Task: estimate the DFT-PBEsol result for Sc2ZrAg3 in P4/mmm.
Answer: density of states within about 0.2 eV of the Fermi level 1.036 states/eV per atom, shear modulus (Hill average) 26.56 GPa, Young's modulus (Hill average) 73.26 GPa, elastic constant C11 113.8 GPa, elastic constant C12 95.77 GPa and elastic constant C13 91.85 GPa

Q: What does HISS give for Cu2Al3 in I4/mmm?
A: The density of states within about 0.2 eV of the Fermi level is 0.292 states/eV per atom.